Computed values

Task: estimate the ωB97M-V//r²SCAN+rVV10 result for the reaction Zr(OCH3)2* + F* + Si(CH3)3(OCH3)(g) → Zr(OCH3)3* + SiF(CH3)3(g) at a top Zr atom (originally bonded to 6 F) on β-phase ZrF$_{4}$(100) (1.54 nm² slab cell) (remark: not checked against measurements; a state may be metastable).
Answer: reaction energy of the ligand uptake step -0.07 eV

Q: What does HSE06-D3(BJ)//r²SCAN+rVV10 give for the reaction AlI* + F* + HI(g) → AlI2* + HF(g) at a top Al atom (originally bonded to 3 O and 3 F) on fluorinated α-Al$_{2}$O$_{3}$(0001) with 15.3 F/nm² (1.37 nm² slab cell) (remark: not checked against measurements)?
A: The reaction energy of the ligand uptake step is 1.78 eV.

Task: estimate the HSE06-D3(BJ)//r²SCAN+rVV10 result for the reaction InCl3* + TMEDA(g) → InCl3(TMEDA)* (TMEDA = tetramethylethylenediamine) at a top In atom (originally bonded to 5 O) on bare (111) facet of bixbyite-structured In$_{2}$O$_{3}$ (1.78 nm² slab cell) (remark: not checked against measurements; a state may be metastable; the last uptake includes an O atom's return to its site).
Answer: reaction energy of the ligand uptake step -1.80 eV

Task: estimate the ωB97M-V//r²SCAN+rVV10 result for the reaction Sc(OCH3)* + F* + CH3OH(g) → Sc(OCH3)2* + HF(g) at a top Sc atom (originally bonded to 5 F) on ScF3(100) at its fivefold site (1.62 nm² cell) (remark: not checked against measurements).
Answer: reaction energy of the ligand uptake step 0.56 eV